| compound | symmetry | system | theory | remark | result |
|---|---|---|---|---|---|
| •Ge≡Ge3 defect near the HfO₂/Ge(001) interface | - | 0.4 Å below the upper HfO₂/Ge(001) interface (interface 1), in the Ge | HSE | one site in one model; one charge is only metastable; a nearby site is lower; a lower state of another sort isn't counted; this method failed its lab check on Si and SiC; includes rebonding | ε_vert(+1→0) − E_V(Ge) 0.07 eV; relaxation energy after the vertical transition from charge +1 to 0 0.34 eV; offset ΔQ of the potential energy minima in the configuration coordinate diagram, +1/0 21.3 amu^½ Å |
| second transition state in the aqueous oxidation of the Si-H bond of Si(OH)3-H by H2O2 | - | 3 further explicit waters, etchant at 1 mol/L, multistep oxidation; at this point: H-O forms, Si-H breaks, O-O breaks and H transfer | B3LYP-D4/C-PCM | - | Si(central)–H(leaving) bond length 1.594 Å; imaginary frequency magnitude 643 cm-1 |
| w-AlN | - | Ge(N) defect, charge +1, spin 1, about Cs symmetry, nucleus: N with 4 Al at 1.88 to 1.91 Å, 3.24 Å from the atom with the most spin | DD-PBE0 on HSE06 geometries | - | isotropic part of the nitrogen-14 hyperfine tensor 4.42 MHz; nitrogen-14 anisotropic hyperfine parameter (A∥ − a)/2 1.27 MHz; e²Qq/h (¹⁴N) 0.36 MHz; Voronoi atomic spin population ρ 0.050 electrons |
| O diffusion into the Al/Sc-terminated Al₃Sc(111) surface | - | oxygen at 1.1 atoms per nm², moving from its lowest energy minimum at depths up to 2.15 Å to its lowest at depths of 2.15 to 4.3 Å | rev-vdW-DF2 + harmonic transition-state theory | not checked against measurements | log10 k (k in s⁻¹) at 200 °C 8.2; log10 k (k in s⁻¹) at 300 °C 9.0; log10 k (k in s⁻¹) at 400 °C 9.6 |
| sinoite (Si₂N₂O) | - | B(Si) defect, most stable geometry for each charge state | HSE | the supercell may bias an open shell's anisotropy; not checked against measurements | (+1/0) charge transition level above the VBM at -1.5% hydrostatic volume change 0.282 eV; (+1/0) charge transition level above the VBM at +1.5% hydrostatic volume change 0.238 eV; Fermi level above E_V at which the stable charge state changes between +1 and 0, with -2% biaxial strain in the (001) plane 0.399 eV; Fermi level above E_V at which the stable charge state changes between +1 and 0, with +2% biaxial strain in the (001) plane 0.192 eV; ε(+1/0) − E_VBM under [100] uniaxial stress at -1% strain 0.287 eV; ε(+1/0) − E_VBM under [100] uniaxial stress at +1% strain 0.227 eV |
| gaseous InCpMe2 | - | name: (cyclopentadienyl)dimethylindium | ωB97X-D3(BJ) | - | Hirshfeld charge on In 0.58 e; charge on the Cp moiety from Hirshfeld population analysis -0.24 e; least positive partial charge on a single methyl ligand from Hirshfeld population analysis -0.18 e; Hirshfeld charge per methyl ligand (most positive value) -0.16 e |
| gas-phase reaction Al(nPr)Cl2 → AlCl2 + nPr | - | - | PBE0-D3(BJ) | not checked against measurements | bond dissociation enthalpy at 298 K 316.3 kJ/mol; reaction entropy change at 298 K, 1 bar 179 J/(mol K) |
| non-crystalline Ga-Zn oxide of metal composition Ga:Zn = 2:1 | - | Ga atom (bonded to 5 O; 3.58 Å from the defect) at interstitial H (charge -1; as H on metal; nearest metals Ga at 1.6 Å, Ga at 1.9 Å, Ga at 2.6 Å, Zn at 2.7 Å and Zn at 3.2 Å) | r²SCAN | such values missed their lab check; a learned potential made the glass; usually not the lowest form at this charge | nuclear quadrupole coupling constant C_Q of ⁷¹Ga 15.8 MHz; quadrupole asymmetry parameter η 0.71 |
| gaseous CuF(NH2)⁺ | - | triplet, cation of: amidofluorocopper | ωB97X-D3(BJ) | a ground state's spin is unsure | Hirshfeld charge on Cu 0.97 e; Hirshfeld charge on F -0.31 e; Hirshfeld group charge q(NH2) of the amido ligand 0.33 e; Hirshfeld spin population on the Cu atom 0.86; Hirshfeld spin population on the F atom 0.18; amido ligand spin population (Hirshfeld) 0.95 |
| adsorbed SiBrI on the silicon-terminated (210) surface of TiSi (indexed with b < c < a) | - | - | RPBE//rev-vdW-DF2 | the same calculation in rev-vdW-DF2 missed its lab check | ΔE_form (ref. HBr(g), SiH₄(g), HI(g), H₂(g)) -1.82 eV |
| acidic Si–O hydrolysis (cluster: Si(CH₃)₂(OH)-OSi(OH)₃, model for: low-k SiCOH, etchant: aq. H₃O⁺) | - | 3 additional explicit water molecules, 1 M etchant, associative mechanism | PBE0-D3(BJ)/SMD//B3LYP-D4 | this method missed its lab check; in ωB97M-V/SMD it lies below a neighboring minimum, so is no barrier from that side; probably too high, as the hydronium must stay beside the bond | Gibbs free energy difference ΔG at 25 °C of transition state 1 (Si-O formation accompanied by H transfer) with respect to the sum of the isolated reactants 86.3 kJ/mol |
| rutile SnO₂ | P4₂/mnm | Vac(Sn)-F(O) complex, charge -2, spin 1/2, about C1 symmetry, nucleus: Sn with 6 O at 2.03 to 2.07 Å, 3.95 Å from the atom with the most spin | HSE | the isotropic part lacks core polarization | smallest-magnitude ¹¹⁹Sn A-tensor principal component 20.8 MHz; principal ¹¹⁹Sn hyperfine coupling constant of intermediate magnitude 21.6 MHz; largest-magnitude principal value of the ¹¹⁹Sn hyperfine tensor 21.7 MHz |
| otherwise H-covered Si(001)-2×1 | - | reaction AsH2C(CH3)3(g) → AsHC(CH3)3* + H* (dissociative adsorption; AsHC(CH3)3 goes to the Si atom and H to the Ge atom) at the two atoms of one dimer (bare Si and bare Ge), 2.36 nm² cell | RPBE//r2SCAN+rVV10 | r2SCAN+rVV10 missed its lab check on barriers | activation energy from the adsorbed state 0.53 eV; transition-state energy relative to the separated reactants 0.10 eV; backward reaction barrier 1.25 eV |
| 2-atom tantalum cluster on the (110) surface of molybdenum | - | lowest-energy structure found, unreacted with the surface | r2SCAN+rVV10 | this method missed its lab check | energy gain per atom on clustering of isolated adatoms (positive if clustering is favourable) 0.29 eV; single-atom removal energy, referenced to an isolated adatom on the surface 0.58 eV; E_form per atom (vs. bulk metal) 0.94 eV; E_b/n relative to isolated gas-phase atoms (positive = bound) 7.36 eV |
| Al6Re | Cmcm | Re on Al's site, site of multiplicity 8 and symmetry ..m | PBEsol + dilute-defect thermodynamics with r2SCAN vibrations | not checked against measurements | log10 of the equilibrium defect concentration per lattice site at 400 °C in the stoichiometric crystal -19.8; base-10 logarithm of the equilibrium number of defects per lattice site at 400 °C in off-stoichiometric material with 0.2 at.% excess aluminum -27.8; base-10 logarithm of the equilibrium number of defects per lattice site at 400 °C in off-stoichiometric material with 0.2 at.% excess rhenium -10.8 |
| wz-GaN:Be,Zr with 8.33% Be and 8.33% Zr as percentages of all cation sites | - | no applied stress, one SQS realization with cell contents Ga₄₀Be₄Zr₄N₄₈ | r2SCAN+rVV10 | not checked against measurements | static dielectric tensor component ε_11 = ε_22 at constant strain (3 ∥ c) 10.47; clamped static relative permittivity along the c axis 12.49 |